Computed values

Q: What does GGA-PBE give for Ir$_{6}$Ga$_{2}$B in Fm$\bar{3}$m?
A: The calculated density is 17.18 g/cm^3, the formation energy with respect to competing phases is 59 meV per atom, the cohesive energy is 6.32 eV atom⁻¹ and the electronic DOS g(E$_{F}$) is 0.67 per eV per atom.